{"formula": "ScHfNi", "sg": "Pnma", "case": "(001) surface, 7.6 Å film", "xc": "HSE06 hybrid DFT", "WF [eV]": 2.87}
{"formula": "monoclinic CrFe2Pd8", "sg": "C2/m, monoclinic", "case": "(100)-oriented surface, 13.2 Å thick film", "xc": "r2SCAN+rVV10", "remark": "not the ground state", "WF [eV]": 4.46}
{"formula": "tetragonal Pd5Zn2Al", "sg": "I4/mmm, tetragonal", "case": "(100)-oriented surface, 8.0 Å thick film", "xc": "r2SCAN meta-GGA", "remark": "doubtful", "WF [eV]": 4.63}
{"formula": "orthorhombic TiTa2Ge6", "sg": "C222, orthorhombic", "case": "(001)-oriented surface, 6.7 Å thick film", "xc": "HSE06 hybrid DFT", "WF [eV]": 4.39}
{"formula": "Y2IrGe", "sg": "P21/m", "case": "(100) surface, 10.7 Å film", "xc": "DFT-LDA", "WF [eV]": 3.77}
{"formula": "tetragonal Ta3Nb4Rh", "sg": "P4/mmm, tetragonal", "case": "(110)-oriented surface, 6.9 Å thick film", "xc": "HSE06 hybrid DFT", "WF [eV]": 4.58}
{"formula": "rhombohedral Sc3CF3", "sg": "R-3, rhombohedral", "case": "two-dimensional crystal, thickness of 2 layers", "xc": "optB88-vdW", "WF [eV]": 3.80}
{"formula": "TiNiCuAl", "case": "thin film exposing the (110) face, ≈8 Å thick, Al → Co substitution at the outermost Al sites", "xc": "r2SCAN meta-GGA", "remark": "doubtful", "WF [eV]": 4.40}
{"formula": "tetragonal Sc4AsTe3", "sg": "I4/mmm, tetragonal", "case": "(100)-oriented surface, 8.5 Å thick film", "xc": "HSEsol", "WF [eV]": 3.16}
{"formula": "hexagonal Nb4InC2Se", "sg": "P-6m2, hexagonal", "case": "(11-20)-oriented surface, 4.8 Å thick film", "xc": "r2SCAN meta-GGA", "WF [eV]": 3.94}
{"formula": "rhombohedral ordered Ga0.4Al0.6", "sg": "R-3m, rhombohedral", "case": "(10-11)-oriented surface, 7.5 Å thick film", "xc": "r2SCAN meta-GGA", "WF [eV]": 4.28}
{"formula": "cubic LaYAgCu", "sg": "F-43m, cubic", "case": "(110)-oriented surface, 7.6 Å thick film", "xc": "r2SCAN meta-GGA", "WF [eV]": 3.03}
{"formula": "WTi2O6", "case": "(10-10) film, about 13 Å thick (on the ordered crystal's own axes), with Nb for the outermost Ti", "xc": "HISS", "remark": "doubtful: this k-mesh is coarse for a metal", "WF [eV]": 3.05}
{"formula": "Ba2Mg3Pt2", "sg": "C2/m", "case": "(110) surface, 12.0 Å film", "xc": "DFT (PBEsol)", "WF [eV]": 2.46}
{"formula": "tetragonal Pt4Sn", "sg": "I4/m, tetragonal", "case": "(110)-oriented surface, 8.9 Å thick film", "xc": "r2SCAN meta-GGA", "WF [eV]": 4.94}
{"formula": "tetragonal LaPdNiGe2", "sg": "P4/nmm, tetragonal", "case": "(100)-oriented surface, 8.4 Å thick film", "xc": "r2SCAN meta-GGA", "WF [eV]": 3.93}